Simulation summary

| Compound | Symmetry | System | Method | Result |
|---|---|---|---|---|
| TaSiC2 | P6_3mc | - | PBE | density of states within about 0.4 eV of the Fermi level 0.349 states/eV per atom |
| intermetallic WNb3 | P4/mmm | +1.6% (100) biaxial strain, out-of-plane dimension fixed | revPBE | density of states within about 0.2 eV of the Fermi level 1.210 states/eV per atom; energy relative to the unstrained cell 12.22 meV/atom; mean in-plane stress, positive in tension 6.192 GPa |